Calculated properties

formula & system & functional & remark & result \\
\hline
amorphous SiO2 with 4.1 OH per nm² & reaction O-H* + HfCp2Cl2 → O-Hf(C5H5)2Cl* + HCl (HfCp2Cl2 = dichlorobis(cyclopentadienyl)hafnium) at a full inhibitor layer of bis(dimethylamino)dimethylsilane (bound by SiMe2(NMe2)2 + H* → SiC4H12N* + C2H7N; 2.1 per nm²), less one molecule per cell,, 1.45 nm² cell & optB88-vdW//r2SCAN+rVV10 & not checked against measurements; one patch of a glass that a learned potential made; the reference layer relaxed to a lower form; the slab has a lower form & apparent activation energy relative to the separated reactants 0.08 eV; surface reaction barrier starting from the adsorbed state 1.20 eV; shift of the transition-state energy by the inhibitor, inhibited less uninhibited surface, each at its best site 0.61 eV; adsorbed-product state energy with respect to the isolated reactants -0.43 eV; energy of the separated products relative to the separated reactants -0.20 eV \\
bare (110) face of tungsten & reaction [C5H14NSi]* + Zr(NMe2)4 → NMe2* + [C5H14NSi]Zr(NMe2)3* (Zr(NMe2)4 = tetrakis(dimethylamido)zirconium) at a full inhibitor layer of (dimethylamino)trimethylsilane (bound by SiMe3(NMe2) → SiC5H14N* + ½ H2; 2.0 per nm²), 1.48 nm² cell & r2SCAN+rVV10 & not checked against measurements & apparent activation energy relative to the separated reactants 1.40 eV; surface reaction barrier starting from the adsorbed state 2.10 eV; adsorbed-product state energy with respect to the isolated reactants 0.15 eV \\